With rigid-ion Morse (force field), we obtain for MnZnO₂ (Cm) (remark: doubtful) a V/N of 12.7 Å^3/atom.
Calculations on a 2D slab of In₂Te₂S with PBE yield an average nearest-neighbor distance ⟨dNN⟩ of 2.877 Å, a height difference Δz between the highest and lowest atoms of 6.663 Å, a lattice parameter a of 4.100 Å and an average distance from the In site to its 6 nearest neighbors of 2.895 Å.